Relaxed structures from a DFT study of an adlayer of Al(CH3) on Al/Cu-terminated η2-CuAl(001) (axes b < c < a)

They can include metastable forms and reference structures, such as a clean host or a free molecule. Learned potentials proposed many of the starting structures, and made any amorphous part.

A slab (Al72C12Cu55H36), relaxed in rev-vdW-DF2 with the first 80 atoms held:
175
Lattice="11.861 0 0 -5.7262 10.3872 0 0 0 30" pbc="T T F"
Al 3.222 1.439 6
Cu 5.719 1.651 6.026
Al -0.295 3.516 6
Cu 2.202 3.728 6.026
Al 8.048 5.594 6
Cu -1.315 5.806 6.026
Al 4.531 7.671 6
Cu 7.028 7.883 6.026
Al 1.013 9.749 6
Cu 3.511 9.961 6.026
Al 8.217 1.863 6.053
Al 4.699 3.94 6.053
Al 1.182 6.018 6.053
Al -2.335 8.095 6.053
Al 6.008 10.173 6.053
Cu 1.074 1.818 7.314
Cu 9.417 3.895 7.314
Cu 5.9 5.973 7.314
Cu 2.382 8.05 7.314
Cu -1.135 10.128 7.314
Cu 10.333 1.429 7.399
Cu 6.815 3.507 7.399
Cu 3.298 5.584 7.399
Cu -0.219 7.662 7.399
Cu -3.737 9.739 7.399
Al 5.745 1.694 8.638
Al 2.228 3.772 8.638
Al -1.29 5.849 8.638
Al 7.054 7.926 8.638
Al 3.536 10.004 8.638
Al 2.954 0.985 8.86
Al -0.563 3.063 8.86
Al 7.78 5.14 8.86
Al 4.263 7.217 8.86
Al 0.745 9.295 8.86
Al 0.163 0.276 9.083
Al 8.507 2.353 9.083
Al 4.989 4.431 9.083
Al 1.472 6.508 9.083
Al -2.046 8.586 9.083
Cu 7.436 0.541 10.321
Cu 3.919 2.618 10.321
Cu 0.401 4.696 10.321
Cu -3.116 6.773 10.321
Cu 5.227 8.851 10.321
Cu 4.834 0.152 10.406
Cu 1.317 2.229 10.406
Cu -2.201 4.307 10.406
Cu 6.143 6.384 10.406
Cu 2.625 8.462 10.406
Al 9.552 0.107 11.668
Cu 0.189 0.319 11.694
Al 2.686 0.531 11.72
Al 6.035 2.185 11.668
Cu 8.532 2.397 11.694
Al -0.832 2.608 11.72
Al 2.517 4.262 11.668
Cu 5.015 4.474 11.694
Al 7.512 4.686 11.72
Al -1 6.34 11.668
Cu 1.497 6.551 11.694
Al 3.995 6.763 11.72
Al -4.518 8.417 11.668
Cu -2.02 8.629 11.694
Al 0.477 8.841 11.72
Cu 7.404 0.486 12.982
Cu 3.886 2.564 12.982
Cu 0.369 4.641 12.982
Cu -3.148 6.718 12.982
Cu 5.195 8.796 12.982
Cu 4.802 0.097 13.067
Cu 1.284 2.175 13.067
Cu -2.233 4.252 13.067
Cu 6.111 6.33 13.067
Cu 2.593 8.407 13.067
Al 0.214 0.362 14.305
Al 8.557 2.44 14.305
Al 5.04 4.517 14.305
Al 1.523 6.595 14.305
Al -1.995 8.672 14.305
Al 5.775 1.74 14.511
Al 2.239 3.821 14.502
Al -1.265 5.902 14.511
Al 7.091 7.986 14.499
Al 3.576 10.037 14.509
Al 2.971 1.018 14.74
Al -0.562 3.111 14.773
Al 7.821 5.183 14.797
Al 4.285 7.264 14.79
Al 0.786 9.322 14.781
Cu 7.61 0.835 16.016
Cu 10.273 1.298 15.982
Cu 4.109 2.962 16.021
Cu 6.742 3.365 16.007
Cu 0.554 4.987 16.028
Cu 3.169 5.458 15.978
Cu -0.287 7.549 16.006
Cu -3.796 9.601 15.97
Cu -2.88 7.127 16.09
Cu 5.447 9.189 16.1
Al 6.75 7.336 17.191
Al 5.243 4.971 17.328
Al 0.483 0.822 17.404
Cu 3.015 1.079 17.371
Al 5.534 1.259 17.376
Al 8.708 2.61 17.431
Al 1.944 3.376 17.369
Al 3.441 9.907 17.439
Cu 7.96 5.148 17.521
Al -1.338 5.721 17.486
Al 1.62 6.801 17.458
Cu 4.172 7.325 17.514
Al -1.708 9.109 17.492
Cu -0.622 3.14 17.621
Cu 0.87 9.31 17.667
Al 5.611 9.005 18.912
Al 3.982 2.752 19.011
Al 6.667 3.511 19.024
Al -3.138 7.2 19.054
Al 7.448 0.799 19.226
Al 0.57 4.779 19.194
Al 3.333 5.489 19.171
Al -3.612 10.026 19.208
Al 10.421 1.302 19.279
Al -0.257 7.626 19.29
Al 9.552 4.159 19.388
Al 2.626 8.365 19.381
H 5.868 7.059 20.46
C 5.683 8.117 20.683
C 6.511 4.439 20.78
H 5.505 4.861 20.815
H 7.211 5.277 20.769
C 3.995 2.398 20.964
C 6.947 0.992 21.149
H 4.305 1.362 21.121
H 0.197 3.213 21.129
C 0.69 4.186 21.084
C -3.163 7.108 21.054
C 10.742 1.007 21.234
C 3.405 5.651 21.174
C -3.576 10.352 21.17
H 6.514 1.976 21.333
C 9.357 3.794 21.34
C -0.143 7.529 21.28
H 4.78 8.196 21.282
H 6.508 8.49 21.288
C 2.679 8.788 21.324
H 6.172 0.247 21.384
H 1.822 0.992 21.368
H 2.997 2.529 21.396
H 8.703 2.922 21.448
H 1.731 4.037 21.367
H -2.544 6.293 21.427
H -2.746 8.039 21.45
H 5.308 10.352 21.401
H 4.692 3.043 21.503
H 4.219 6.305 21.501
H 7.694 6.981 21.465
H 3.386 9.603 21.5
H -0.294 1.621 21.614
H 3.56 4.671 21.635
H 2.458 6.043 21.559
H 0.862 7.257 21.613
H -2.559 10.234 21.571
H 6.68 3.866 21.698
H -0.825 6.766 21.661
H -0.415 8.489 21.747
H 1.702 9.106 21.678
H -4.23 9.684 21.737
H 7.782 0.851 21.843
H 9.861 1.221 21.85
H -1.553 3.57 21.823
H 0.225 4.859 21.814
H 8.883 4.618 21.877
H 2.985 7.926 21.923

A slab (Al72C12Cu55H36), relaxed in rev-vdW-DF2 with the first 80 atoms held:
175
Lattice="11.861 0 0 -5.7262 10.3872 0 0 0 30" pbc="T T F"
Al 3.222 1.439 6
Cu 5.719 1.651 6.026
Al -0.295 3.516 6
Cu 2.202 3.728 6.026
Al 8.048 5.594 6
Cu -1.315 5.806 6.026
Al 4.531 7.671 6
Cu 7.028 7.883 6.026
Al 1.013 9.749 6
Cu 3.511 9.961 6.026
Al 8.217 1.863 6.053
Al 4.699 3.94 6.053
Al 1.182 6.018 6.053
Al -2.335 8.095 6.053
Al 6.008 10.173 6.053
Cu 1.074 1.818 7.314
Cu 9.417 3.895 7.314
Cu 5.9 5.973 7.314
Cu 2.382 8.05 7.314
Cu -1.135 10.128 7.314
Cu 10.333 1.429 7.399
Cu 6.815 3.507 7.399
Cu 3.298 5.584 7.399
Cu -0.219 7.662 7.399
Cu -3.737 9.739 7.399
Al 5.745 1.694 8.638
Al 2.228 3.772 8.638
Al -1.29 5.849 8.638
Al 7.054 7.926 8.638
Al 3.536 10.004 8.638
Al 2.954 0.985 8.86
Al -0.563 3.063 8.86
Al 7.78 5.14 8.86
Al 4.263 7.217 8.86
Al 0.745 9.295 8.86
Al 0.163 0.276 9.083
Al 8.507 2.353 9.083
Al 4.989 4.431 9.083
Al 1.472 6.508 9.083
Al -2.046 8.586 9.083
Cu 7.436 0.541 10.321
Cu 3.919 2.618 10.321
Cu 0.401 4.696 10.321
Cu -3.116 6.773 10.321
Cu 5.227 8.851 10.321
Cu 4.834 0.152 10.406
Cu 1.317 2.229 10.406
Cu -2.201 4.307 10.406
Cu 6.143 6.384 10.406
Cu 2.625 8.462 10.406
Al 9.552 0.107 11.668
Cu 0.189 0.319 11.694
Al 2.686 0.531 11.72
Al 6.035 2.185 11.668
Cu 8.532 2.397 11.694
Al -0.832 2.608 11.72
Al 2.517 4.262 11.668
Cu 5.015 4.474 11.694
Al 7.512 4.686 11.72
Al -1 6.34 11.668
Cu 1.497 6.551 11.694
Al 3.995 6.763 11.72
Al -4.518 8.417 11.668
Cu -2.02 8.629 11.694
Al 0.477 8.841 11.72
Cu 7.404 0.486 12.982
Cu 3.886 2.564 12.982
Cu 0.369 4.641 12.982
Cu -3.148 6.718 12.982
Cu 5.195 8.796 12.982
Cu 4.802 0.097 13.067
Cu 1.284 2.175 13.067
Cu -2.233 4.252 13.067
Cu 6.111 6.33 13.067
Cu 2.593 8.407 13.067
Al 0.214 0.362 14.305
Al 8.557 2.44 14.305
Al 5.04 4.517 14.305
Al 1.523 6.595 14.305
Al -1.995 8.672 14.305
Al 5.77 1.742 14.513
Al 2.238 3.818 14.511
Al -1.26 5.898 14.509
Al 7.087 7.974 14.51
Al 3.574 10.037 14.505
Al 2.968 1.017 14.743
Al -0.559 3.115 14.778
Al 7.822 5.174 14.79
Al 4.276 7.261 14.797
Al 0.79 9.326 14.776
Cu 7.612 0.837 16.017
Cu 10.284 1.295 15.98
Cu 4.093 2.962 16.021
Cu 6.726 3.365 16.018
Cu 0.564 4.988 16.035
Cu 3.155 5.459 16.002
Cu -0.276 7.551 15.992
Cu -3.8 9.595 15.975
Cu -2.876 7.116 16.077
Cu 5.442 9.186 16.073
Al 5.252 5.016 17.291
Al 6.779 7.401 17.253
Al 0.486 0.819 17.401
Cu 3.004 1.076 17.378
Al 5.529 1.274 17.387
Al 8.723 2.615 17.401
Al 1.946 3.41 17.448
Al -1.689 9.115 17.436
Al 3.46 9.916 17.441
Cu 7.959 5.154 17.487
Al -1.317 5.725 17.478
Al 1.603 6.807 17.487
Cu 4.178 7.337 17.537
Cu -0.605 3.169 17.652
Cu 0.888 9.338 17.65
Al 6.653 3.505 18.957
Al -3.082 7.114 19.045
Al 5.569 9.01 18.984
Al 3.975 2.701 19.059
Al 7.461 0.821 19.233
Al 3.333 5.441 19.167
Al -3.62 9.918 19.154
Al 10.441 1.329 19.26
Al 0.525 4.847 19.274
Al -0.272 7.726 19.295
Al 9.509 4.141 19.371
Al 2.623 8.379 19.384
H 6.266 5.455 20.464
C 6.384 4.393 20.714
H 4.956 7.304 20.762
H 6.671 7.671 20.828
C 5.68 8.12 20.762
C 3.726 2.286 20.984
C -3.112 6.786 21.019
C -3.557 10.023 21.144
C 6.949 1.076 21.153
C 11.015 1.15 21.164
H 4.035 1.251 21.162
H 2.656 2.376 21.221
H 5.452 4.054 21.16
C 3.394 5.54 21.172
H 11.524 0.196 21.313
H 6.518 2.069 21.317
C 9.35 3.64 21.295
C 0.406 4.797 21.264
H -2.246 6.187 21.306
H 7.852 6.254 21.346
C -0.208 7.981 21.271
C 2.872 8.884 21.296
H 3.574 9.723 21.346
H 6.173 0.343 21.409
H -0.113 1.943 21.371
H 8.649 2.807 21.39
H 1.862 0.628 21.487
H 7.166 4.278 21.462
H -0.334 9.052 21.491
H -2.535 9.832 21.501
H 0.678 3.802 21.648
H 3.038 4.591 21.585
H -0.594 5.045 21.628
H 4.403 5.72 21.555
H 2.742 6.327 21.557
H -3.045 7.733 21.56
H -4.223 9.291 21.608
H 4.275 2.916 21.688
H -1.554 3.327 21.702
H 1.089 5.522 21.705
H 0.747 7.658 21.694
H 5.512 8.726 21.657
H -0.994 7.441 21.799
H 1.935 9.197 21.754
H 7.785 0.944 21.851
H 10.205 1.226 21.899
H 8.984 4.469 21.907
H 3.293 8.068 21.889

A slab (Al72C12Cu55H36), relaxed in rev-vdW-DF2 with the first 80 atoms held:
175
Lattice="11.861 0 0 -5.7262 10.3872 0 0 0 30" pbc="T T F"
Al 3.222 1.439 6
Cu 5.719 1.651 6.026
Al -0.295 3.516 6
Cu 2.202 3.728 6.026
Al 8.048 5.594 6
Cu -1.315 5.806 6.026
Al 4.531 7.671 6
Cu 7.028 7.883 6.026
Al 1.013 9.749 6
Cu 3.511 9.961 6.026
Al 8.217 1.863 6.053
Al 4.699 3.94 6.053
Al 1.182 6.018 6.053
Al -2.335 8.095 6.053
Al 6.008 10.173 6.053
Cu 1.074 1.818 7.314
Cu 9.417 3.895 7.314
Cu 5.9 5.973 7.314
Cu 2.382 8.05 7.314
Cu -1.135 10.128 7.314
Cu 10.333 1.429 7.399
Cu 6.815 3.507 7.399
Cu 3.298 5.584 7.399
Cu -0.219 7.662 7.399
Cu -3.737 9.739 7.399
Al 5.745 1.694 8.638
Al 2.228 3.772 8.638
Al -1.29 5.849 8.638
Al 7.054 7.926 8.638
Al 3.536 10.004 8.638
Al 2.954 0.985 8.86
Al -0.563 3.063 8.86
Al 7.78 5.14 8.86
Al 4.263 7.217 8.86
Al 0.745 9.295 8.86
Al 0.163 0.276 9.083
Al 8.507 2.353 9.083
Al 4.989 4.431 9.083
Al 1.472 6.508 9.083
Al -2.046 8.586 9.083
Cu 7.436 0.541 10.321
Cu 3.919 2.618 10.321
Cu 0.401 4.696 10.321
Cu -3.116 6.773 10.321
Cu 5.227 8.851 10.321
Cu 4.834 0.152 10.406
Cu 1.317 2.229 10.406
Cu -2.201 4.307 10.406
Cu 6.143 6.384 10.406
Cu 2.625 8.462 10.406
Al 9.552 0.107 11.668
Cu 0.189 0.319 11.694
Al 2.686 0.531 11.72
Al 6.035 2.185 11.668
Cu 8.532 2.397 11.694
Al -0.832 2.608 11.72
Al 2.517 4.262 11.668
Cu 5.015 4.474 11.694
Al 7.512 4.686 11.72
Al -1 6.34 11.668
Cu 1.497 6.551 11.694
Al 3.995 6.763 11.72
Al -4.518 8.417 11.668
Cu -2.02 8.629 11.694
Al 0.477 8.841 11.72
Cu 7.404 0.486 12.982
Cu 3.886 2.564 12.982
Cu 0.369 4.641 12.982
Cu -3.148 6.718 12.982
Cu 5.195 8.796 12.982
Cu 4.802 0.097 13.067
Cu 1.284 2.175 13.067
Cu -2.233 4.252 13.067
Cu 6.111 6.33 13.067
Cu 2.593 8.407 13.067
Al 0.214 0.362 14.305
Al 8.557 2.44 14.305
Al 5.04 4.517 14.305
Al 1.523 6.595 14.305
Al -1.995 8.672 14.305
Al 5.785 1.733 14.504
Al 2.26 3.808 14.518
Al -1.264 5.88 14.516
Al 7.07 7.98 14.519
Al 3.547 10.055 14.501
Al -0.545 3.087 14.748
Al 7.803 5.178 14.749
Al 2.998 1.009 14.786
Al 4.263 7.27 14.786
Al 0.777 9.351 14.828
Cu 10.234 1.304 15.976
Cu 4.136 2.945 16.045
Cu 6.75 3.388 15.971
Cu 0.579 4.989 16.021
Cu 3.2 5.453 16.01
Cu -2.919 7.081 16.021
Cu -0.289 7.509 15.997
Cu 5.403 9.192 16.046
Cu -3.807 9.595 16.02
Cu 7.63 0.893 16.054
Al 0.462 0.801 17.363
Al 5.69 1.529 17.421
Cu -0.524 3.11 17.422
Al 2.023 3.313 17.359
Al 5.28 4.991 17.357
Cu 7.826 5.244 17.419
Al 1.647 6.881 17.396
Al 6.795 7.535 17.369
Al -1.782 8.879 17.406
Al 3.402 9.904 17.436
Cu 3.133 0.998 17.514
Al 8.793 2.86 17.49
Al -1.499 5.477 17.473
Cu 4.191 7.373 17.522
Cu 0.794 9.375 17.808
Al -3.786 9.694 19.041
Al 4.048 2.856 19.116
Al 0.533 4.663 19.092
Al 3.264 5.525 19.095
Al -3.127 6.903 19.144
Al 5.383 9.044 19.087
Al 10.452 1.485 19.209
Al 6.803 3.749 19.155
Al -0.294 7.383 19.249
Al 7.616 0.993 19.26
Al 2.544 8.385 19.406
Al -0.957 10.375 19.4
H 1.745 1.223 20.641
H 5.623 7.166 20.736
C 1.615 0.151 20.823
C 5.712 8.248 20.89
H 0.786 2.993 20.989
C 0.436 4.031 20.965
C 6.884 4.345 21.041
C 3.681 2.713 21.077
H 6.527 5.38 21.085
C 3.63 5.679 21.052
C -3.092 6.811 21.136
H -5.145 10.386 21.128
C 7.31 1.349 21.206
C 10.413 1.575 21.204
C -0.003 7.02 21.198
H 6.733 8.445 21.215
H 3.343 1.72 21.35
H 2.88 3.406 21.338
H -0.604 4.05 21.314
H 4.429 4.985 21.32
H 3.977 6.674 21.305
H 6.274 1.652 21.38
H 7.922 4.326 21.4
H 1.037 6.728 21.374
C 2.564 8.708 21.366
C -0.978 10.061 21.361
H 7.949 2.19 21.481
H 9.893 2.484 21.535
H -2.582 5.897 21.466
H -0.633 6.172 21.473
H 9.878 0.716 21.628
H -0.443 1.591 21.633
H 7.763 6.806 21.561
H -2.551 7.666 21.559
H -1.7 9.277 21.607
H 3.274 9.5 21.617
H 4.557 2.958 21.689
H 6.284 3.743 21.73
H 1.035 4.615 21.67
H 2.757 5.45 21.674
H 5.041 8.553 21.7
H 1.567 9.026 21.672
H 0.013 9.728 21.668
H -3.47 10.229 21.657
H 7.543 0.527 21.883
H -0.246 7.841 21.873
H 4.511 0.561 21.952
H 2.812 7.822 21.955

A slab (Al73C13Cu55H39), relaxed in rev-vdW-DF2 with the first 80 atoms held:
180
Lattice="11.861 0 0 -5.7262 10.3872 0 0 0 30" pbc="T T F"
Al 3.222 1.439 6
Cu 5.719 1.651 6.026
Al -0.295 3.516 6
Cu 2.202 3.728 6.026
Al 8.048 5.594 6
Cu -1.315 5.806 6.026
Al 4.531 7.671 6
Cu 7.028 7.883 6.026
Al 1.013 9.749 6
Cu 3.511 9.961 6.026
Al 8.217 1.863 6.053
Al 4.699 3.94 6.053
Al 1.182 6.018 6.053
Al -2.335 8.095 6.053
Al 6.008 10.173 6.053
Cu 1.074 1.818 7.314
Cu 9.417 3.895 7.314
Cu 5.9 5.973 7.314
Cu 2.382 8.05 7.314
Cu -1.135 10.128 7.314
Cu 10.333 1.429 7.399
Cu 6.815 3.507 7.399
Cu 3.298 5.584 7.399
Cu -0.219 7.662 7.399
Cu -3.737 9.739 7.399
Al 5.745 1.694 8.638
Al 2.228 3.772 8.638
Al -1.29 5.849 8.638
Al 7.054 7.926 8.638
Al 3.536 10.004 8.638
Al 2.954 0.985 8.86
Al -0.563 3.063 8.86
Al 7.78 5.14 8.86
Al 4.263 7.217 8.86
Al 0.745 9.295 8.86
Al 0.163 0.276 9.083
Al 8.507 2.353 9.083
Al 4.989 4.431 9.083
Al 1.472 6.508 9.083
Al -2.046 8.586 9.083
Cu 7.436 0.541 10.321
Cu 3.919 2.618 10.321
Cu 0.401 4.696 10.321
Cu -3.116 6.773 10.321
Cu 5.227 8.851 10.321
Cu 4.834 0.152 10.406
Cu 1.317 2.229 10.406
Cu -2.201 4.307 10.406
Cu 6.143 6.384 10.406
Cu 2.625 8.462 10.406
Al 9.552 0.107 11.668
Cu 0.189 0.319 11.694
Al 2.686 0.531 11.72
Al 6.035 2.185 11.668
Cu 8.532 2.397 11.694
Al -0.832 2.608 11.72
Al 2.517 4.262 11.668
Cu 5.015 4.474 11.694
Al 7.512 4.686 11.72
Al -1 6.34 11.668
Cu 1.497 6.551 11.694
Al 3.995 6.763 11.72
Al -4.518 8.417 11.668
Cu -2.02 8.629 11.694
Al 0.477 8.841 11.72
Cu 7.404 0.486 12.982
Cu 3.886 2.564 12.982
Cu 0.369 4.641 12.982
Cu -3.148 6.718 12.982
Cu 5.195 8.796 12.982
Cu 4.802 0.097 13.067
Cu 1.284 2.175 13.067
Cu -2.233 4.252 13.067
Cu 6.111 6.33 13.067
Cu 2.593 8.407 13.067
Al 0.214 0.362 14.305
Al 8.557 2.44 14.305
Al 5.04 4.517 14.305
Al 1.523 6.595 14.305
Al -1.995 8.672 14.305
Al 5.783 1.728 14.513
Al 2.251 3.81 14.522
Al -1.255 5.886 14.493
Al 7.075 7.978 14.525
Al 3.542 10.05 14.503
Al 2.993 1.005 14.783
Al -0.554 3.103 14.772
Al 7.826 5.175 14.767
Al 4.263 7.266 14.781
Al 0.777 9.347 14.796
Cu 7.604 0.835 16.041
Cu 10.224 1.315 15.973
Cu 4.14 2.938 16.027
Cu 6.764 3.393 15.979
Cu 0.577 4.97 16.033
Cu 3.199 5.46 16.013
Cu -2.928 7.07 16.026
Cu -0.266 7.524 15.971
Cu 5.388 9.184 16.025
Cu -3.818 9.601 16.049
Al 0.399 0.826 17.331
Al 1.999 3.29 17.332
Al 5.321 5.012 17.29
Al 1.611 6.837 17.439
Al 6.805 7.522 17.372
Al -1.771 8.831 17.417
Cu 3.157 1.013 17.467
Al 5.723 1.567 17.466
Al 8.672 2.627 17.47
Cu 7.931 5.202 17.545
Al -1.342 5.732 17.454
Cu 4.206 7.378 17.513
Al 3.445 9.951 17.496
Cu -0.621 3.141 17.575
Cu 0.794 9.382 17.81
Al -3.829 9.72 18.92
Al 3.362 5.518 19.044
Al 3.981 2.827 19.126
Al 6.694 3.686 19.134
Al 0.634 4.714 19.108
Al -3.122 7.006 19.191
Al 5.394 8.888 19.175
Al 10.449 1.332 19.303
Al -0.248 7.453 19.342
Al 7.56 0.909 19.355
Al -2.253 4.175 19.372
Al 2.541 8.369 19.384
Al -0.996 10.361 19.38
H 1.717 1.333 20.39
C 1.633 0.271 20.651
H 6.122 5.491 20.711
H 0.395 2.97 20.917
C 0.947 3.912 20.894
C 6.544 4.503 20.931
H 0.621 0.115 21.007
H 2.004 3.663 20.959
C 3.522 5.824 21.008
C 3.946 2.626 21.129
H 5.841 7.24 21.053
C 5.594 8.307 21.082
H 3.827 6.845 21.195
C -3.304 7.259 21.169
C 10.514 1.212 21.311
C 7.31 1.348 21.296
C -0.032 6.961 21.27
C 2.406 8.778 21.329
C -1.125 9.952 21.326
H 7.523 2.41 21.444
C -2.176 4.181 21.366
H 7.496 4.657 21.435
H 4.313 5.204 21.425
H -3.608 8.292 21.361
H 2.31 0.041 21.476
H 3.152 1.955 21.459
H 4.905 2.245 21.481
H -0.668 6.095 21.469
H 1 6.655 21.46
H -1.795 9.103 21.471
H 1.42 9.196 21.526
H 10.515 0.154 21.598
H 6.284 1.18 21.625
H 3.783 3.585 21.62
H 5.883 3.977 21.623
H 2.597 5.625 21.558
H 7.785 6.61 21.591
H 6.413 8.812 21.596
H 3.146 9.528 21.616
H -0.448 1.661 21.746
H -1.189 3.902 21.73
H -2.367 7.088 21.704
H 4.706 8.426 21.705
H -0.152 9.686 21.74
H 9.652 1.681 21.781
H 8.973 3.461 21.774
H 0.685 4.511 21.771
H -2.434 5.164 21.766
H 4.219 0.407 21.904
H 7.956 0.776 21.962
H -0.287 7.749 21.983
H 2.527 7.903 21.971

A slab (Al73C13Cu55H39), relaxed in rev-vdW-DF2 with the first 80 atoms held:
180
Lattice="11.861 0 0 -5.7262 10.3872 0 0 0 30" pbc="T T F"
Al 3.222 1.439 6
Cu 5.719 1.651 6.026
Al -0.295 3.516 6
Cu 2.202 3.728 6.026
Al 8.048 5.594 6
Cu -1.315 5.806 6.026
Al 4.531 7.671 6
Cu 7.028 7.883 6.026
Al 1.013 9.749 6
Cu 3.511 9.961 6.026
Al 8.217 1.863 6.053
Al 4.699 3.94 6.053
Al 1.182 6.018 6.053
Al -2.335 8.095 6.053
Al 6.008 10.173 6.053
Cu 1.074 1.818 7.314
Cu 9.417 3.895 7.314
Cu 5.9 5.973 7.314
Cu 2.382 8.05 7.314
Cu -1.135 10.128 7.314
Cu 10.333 1.429 7.399
Cu 6.815 3.507 7.399
Cu 3.298 5.584 7.399
Cu -0.219 7.662 7.399
Cu -3.737 9.739 7.399
Al 5.745 1.694 8.638
Al 2.228 3.772 8.638
Al -1.29 5.849 8.638
Al 7.054 7.926 8.638
Al 3.536 10.004 8.638
Al 2.954 0.985 8.86
Al -0.563 3.063 8.86
Al 7.78 5.14 8.86
Al 4.263 7.217 8.86
Al 0.745 9.295 8.86
Al 0.163 0.276 9.083
Al 8.507 2.353 9.083
Al 4.989 4.431 9.083
Al 1.472 6.508 9.083
Al -2.046 8.586 9.083
Cu 7.436 0.541 10.321
Cu 3.919 2.618 10.321
Cu 0.401 4.696 10.321
Cu -3.116 6.773 10.321
Cu 5.227 8.851 10.321
Cu 4.834 0.152 10.406
Cu 1.317 2.229 10.406
Cu -2.201 4.307 10.406
Cu 6.143 6.384 10.406
Cu 2.625 8.462 10.406
Al 9.552 0.107 11.668
Cu 0.189 0.319 11.694
Al 2.686 0.531 11.72
Al 6.035 2.185 11.668
Cu 8.532 2.397 11.694
Al -0.832 2.608 11.72
Al 2.517 4.262 11.668
Cu 5.015 4.474 11.694
Al 7.512 4.686 11.72
Al -1 6.34 11.668
Cu 1.497 6.551 11.694
Al 3.995 6.763 11.72
Al -4.518 8.417 11.668
Cu -2.02 8.629 11.694
Al 0.477 8.841 11.72
Cu 7.404 0.486 12.982
Cu 3.886 2.564 12.982
Cu 0.369 4.641 12.982
Cu -3.148 6.718 12.982
Cu 5.195 8.796 12.982
Cu 4.802 0.097 13.067
Cu 1.284 2.175 13.067
Cu -2.233 4.252 13.067
Cu 6.111 6.33 13.067
Cu 2.593 8.407 13.067
Al 0.214 0.362 14.305
Al 8.557 2.44 14.305
Al 5.04 4.517 14.305
Al 1.523 6.595 14.305
Al -1.995 8.672 14.305
Al 5.783 1.728 14.513
Al 2.251 3.811 14.522
Al -1.255 5.886 14.494
Al 7.075 7.979 14.525
Al 3.542 10.05 14.503
Al 2.992 1.005 14.783
Al -0.554 3.103 14.773
Al 7.825 5.175 14.766
Al 4.263 7.267 14.782
Al 0.776 9.346 14.796
Cu 7.603 0.835 16.041
Cu 10.223 1.315 15.974
Cu 4.14 2.938 16.027
Cu 6.764 3.393 15.98
Cu 0.576 4.97 16.033
Cu 3.198 5.46 16.012
Cu -2.929 7.069 16.025
Cu -0.265 7.524 15.971
Cu 5.388 9.184 16.026
Cu -3.818 9.601 16.048
Al 0.401 0.828 17.33
Al 1.999 3.293 17.331
Al 5.319 5.011 17.292
Al 1.611 6.837 17.439
Al 6.805 7.522 17.371
Al -1.773 8.829 17.417
Cu 3.155 1.014 17.468
Al 5.723 1.567 17.466
Al 8.671 2.628 17.471
Cu 7.93 5.203 17.546
Al -1.345 5.732 17.453
Cu 4.205 7.378 17.515
Al 3.445 9.949 17.497
Cu -0.621 3.142 17.574
Cu 0.793 9.381 17.809
Al -3.83 9.723 18.921
Al 3.361 5.519 19.049
Al 3.981 2.827 19.126
Al 6.694 3.685 19.135
Al 0.633 4.714 19.108
Al -3.125 7.007 19.193
Al 5.395 8.884 19.178
Al 10.453 1.331 19.303
Al -0.248 7.453 19.341
Al 7.561 0.909 19.355
Al -2.253 4.175 19.374
Al 2.54 8.37 19.386
Al -0.998 10.362 19.379
H 1.708 1.329 20.399
C 1.635 0.266 20.657
H 6.122 5.489 20.715
H 0.388 2.967 20.913
C 0.946 3.904 20.891
C 6.544 4.501 20.933
H 0.627 0.098 21.021
H 2.001 3.648 20.951
C 3.518 5.815 21.014
C 3.948 2.62 21.128
H 5.833 7.231 21.053
C 5.592 8.299 21.084
H 3.817 6.838 21.208
C -3.305 7.256 21.171
C 10.518 1.208 21.31
C 7.313 1.344 21.297
C -0.03 6.954 21.268
C 2.405 8.776 21.331
C -1.121 9.944 21.323
H 7.516 2.408 21.445
C -2.177 4.178 21.368
H 7.495 4.654 21.435
H 4.313 5.197 21.428
H -3.606 8.29 21.366
H 2.321 0.039 21.476
H 3.159 1.945 21.457
H 4.91 2.242 21.479
H -0.666 6.088 21.465
H 1.002 6.648 21.455
H -1.793 9.098 21.471
H 1.42 9.197 21.529
H 10.514 0.149 21.596
H 6.289 1.167 21.629
H 3.783 3.577 21.623
H 5.882 3.974 21.625
H 2.594 5.608 21.561
H 7.782 6.608 21.593
H 6.413 8.798 21.599
H 3.147 9.523 21.62
H -0.441 1.651 21.745
H -1.19 3.898 21.733
H -2.369 7.081 21.706
H 4.704 8.42 21.707
H -0.146 9.673 21.731
H 9.659 1.681 21.781
H 8.972 3.457 21.775
H 0.69 4.502 21.772
H -2.435 5.159 21.771
H 4.231 0.4 21.907
H 7.967 0.778 21.961
H -0.285 7.739 21.984
H 2.523 7.9 21.973
